{"compound": "Hf2ZrNb", "space_group": "P4/mmm, No. 123", "method": "r2SCAN", "spectral extent of optical hyperbolicity [eV]": 0.00, "interband ε2 averaged over 800–2500 nm": 44}
{"compound": "Sr2Ag4In3Sn", "space_group": "P-4m2, No. 115", "method": "r2SCAN", "average volume per atom [A^3/atom]": 25.6}
{"compound": "Mg6Ga5Sn", "space_group": "Immm", "method": "r2SCAN", "density of states at the Fermi level [per eV per atom]": 0.32}
{"compound": "KHg2RuCl8", "space_group": "P-1, No. 2", "method": "r2SCAN+rVV10 shifted to the HSE06 gap", "refractive index n (λ → ∞)": 1.95, "ε∞": 3.79, "589 nm refractive index": 2.03, "double refraction at long wavelengths": 0.141, "birefringence Δn at 589 nm": 0.164, "direct-transition absorption onset at α = 1 × 10⁴ cm⁻¹ [eV]": 2.28}
{"compound": "C8H10O3", "space_group": "P-1, No. 2", "method": "r2SCAN+rVV10 shifted to the HSE06 gap", "refractive index n (λ → ∞)": 1.65, "ε∞": 2.74, "589 nm refractive index": 1.68, "double refraction at long wavelengths": 0.228, "birefringence Δn at 589 nm": 0.248, "Abbe value": 36}
{"compound": "YSc2Pd4In", "space_group": "R-3m, No. 166", "method": "r2SCAN", "free-carrier plasma energy without interband screening [eV]": 4.20, "minimum principal-axis bare plasma energy ħω_p,min [eV]": 4.05, "lowest plasmon energy ħω_pl [eV]": 11.62, "−Re(ε)/Im(ε) at a wavelength of 633 nm": 0.48, "total solar absorptance of an opaque surface [%]": 40, "T_lum (film thickness 10 nm) [%]": 48}
{"compound": "TiCo6Sn6", "space_group": "P6/mmm, No. 191", "method": "r2SCAN", "K0 [GPa]": 131}
{"compound": "RbLi3Pa4O12", "space_group": "Im-3, No. 204", "method": "r2SCAN shifted to the HSE06 gap", "refractive index n (λ → ∞)": 1.98, "ε∞": 3.94, "589 nm refractive index": 2.02, "Abbe value": 36, "direct-transition absorption onset at α = 1 × 10⁴ cm⁻¹ [eV]": 5.35, "calculated absorption edge offset above Eg [eV]": 0.25}
{"compound": "Na3Fe2SbO6", "space_group": "C2/m, No. 12", "method": "r2SCAN+U", "largest sphere-integrated spin magnetic moment [Bohr magnetons]": 3.49}
{"compound": "LaMgZn17", "space_group": "R3m, No. 160", "method": "r2SCAN", "11 component of the elastic stiffness tensor in Voigt notation [GPa]": 147, "12 component of the elastic stiffness tensor in Voigt notation [GPa]": 56.1, "13 component of the elastic stiffness tensor in Voigt notation [GPa]": 51.4, "33 component of the elastic stiffness tensor in Voigt notation [GPa]": 130, "44 component of the elastic stiffness tensor in Voigt notation [GPa]": 43.5, "14 component of the elastic stiffness tensor in Voigt notation [GPa]": 1.6}
{"compound": "Zr5PdBi3", "space_group": "P6_3/mcm, No. 193", "method": "r2SCAN", "formation enthalpy [eV atom⁻¹]": -0.55}
{"compound": "MgAgGa4", "space_group": "P2/m", "method": "r2SCAN", "absorption cross section per particle volume (C_abs/V) for a small sphere immersed in water, 400 to 700 nm [μm²/μm³]": 5.5, "absorption cross section per particle volume (C_abs/V) for a small sphere immersed in water, 700 to 1350 nm [μm²/μm³]": 1.5}